First-principles data

Crystal  Space group  Case  Functional  Remark  Result
Br1 Cl6 K1  No. 12  +3% shear strain between [100] and [010]  hybrid DFT (HSE06)  doubtful: the step to a band edge, which was taken from another method's bands, may not hold here  calculated smallest direct gap 3.124 eV
B2 Ba1 O6 Sc1  No. 148  +2% uniaxial strain along [1-100]  SevenNet-0 (machine-learned potential)  -  average volume per atom 14 Å³ per atom
vanadium carbide (VC)  No. 194  started as NiAs type  HSEsol  doubtful: it includes the strain energy of another functional's geometry  energy relative to the Cmcm phase -217.6 meV atom⁻¹
Ag5 Cu3  No. 10  -  r2SCAN+rVV10  -  density of states N(E) averaged over approximately E_F ± 0.2 eV 0.296 states/eV per atom
B4 Nb1 Zr2  No. 71  -  MS-B86bl  doubtful: it includes the strain energy of another functional's geometry  ΔH_f -0.8 eV per atom
S1 Se4 Te1 Zn6  No. 21  -  DFT (PBEsol)  -  ΔH_f -0.6 eV per atom
Cu2 Se6 Te1  No. 162  -  DFT (PBEsol)  without LO-TO splitting  highest optical phonon frequency at Γ 184 cm-1
LaY2Sc3O9  Cm  -  DFT (PBEsol)  -  electron band mass 1.05 mₑ